According to r2SCAN+rVV10, the H atom adsorbed on pristine Ge(100) in the p(2×2) buckled-dimer reconstruction (coverage of 0.78 nm⁻²) (remark: this method missed its lab check) has an adsorption energy (negative if bound) of -2.77 eV and an adsorption energy with respect to 1/2 H$_{2}$(g) of -0.44 eV.
At the optB88-vdW//rev-vdW-DF2 level, AlH$_{3}$(N(CH$_{3}$)$_{3}$)* on mixed Al/Sc-terminated Al$_{3}$Sc(111) (remark: the same calculation in rev-vdW-DF2 missed its lab check; some starts fell apart, so it may be short-lived) shows an adsorption energy E$_{ads}$ (negative = bound) of -1.50 eV and a formation energy relative to Al(s), CH$_{4}$(g), NH$_{3}$(g) and H$_{2}$(g) of 0.89 eV.
According to HSE06-D3//r2SCAN+rVV10, SiHCl$_{3}$ on the wurtzite ZnO(10-10) facet, hydroxylated with 3.0 terminal and 3.0 bridging OH per nm² and carrying 3.0 H$_{2}$O per nm² (molecular adsorption, coverage 0.75 nm⁻²) (remark: not checked against measurements; at best metastable, as a reacted form is lower in r2SCAN+rVV10; a bond of the surface opens) has an adsorption energy (negative if bound) of -1.16 eV.
According to HSE06-D3//r2SCAN+rVV10, AlCl3 on GaN(0001) with 0.75 Cl per top Ga atom (undissociated, 0.95 molecules/nm²) (remark: not checked against measurements; the slab has an unscreened polarization field; counts from the monomer, though the vapour can be largely dimers) has an adsorption energy (negative if bound) of -0.70 eV.
According to r2SCAN+rVV10, HBr on C(100)-(2×1):H with one H per dimer carbon (molecular adsorption, coverage 0.99 nm⁻²) (remark: not checked against measurements) has an adsorption energy (negative if bound) of -0.18 eV.
According to vdW-DF2, RuO$_{4}$ adsorbed on TiN(111) terminated by a complete O layer on the sites of the next N layer (molecular adsorption, coverage 1.08 nm⁻²) (remark: not checked against measurements; an idealized termination; a bond of the surface opens) has an adsorption energy (negative if bound) of -4.31 eV.
According to RPA+rSE@PBEsol//r2SCAN+rVV10, RuCp2 adsorbed on fluorinated monoclinic HfO2(001), with 7.6 bridging F per nm² (molecular adsorption, coverage 0.95 nm⁻²) (remark: not checked against measurements; one of several forms of this termination; the surface is metastable, as it has a lower form) has an adsorption energy (negative if bound) of -0.72 eV.
According to optB88-vdW//rev-vdW-DF2, SiH$_{2}$Cl$_{2}$/C54-TiSi$_{2}$(111) (Si termination, Br precoverage 8.8 nm⁻²) (supercell area of 1.36 nm²) (remark: the same calculation in rev-vdW-DF2 missed its lab check on clean surfaces; the surface itself rearranges; the layer rearranges into a lower form than its reference; the search may have missed a lower arrangement of the layer; may include a further rebuilding of the surface; the layer is metastable) has an adsorption energy E$_{ads}$ (negative = bound) of -0.41 eV.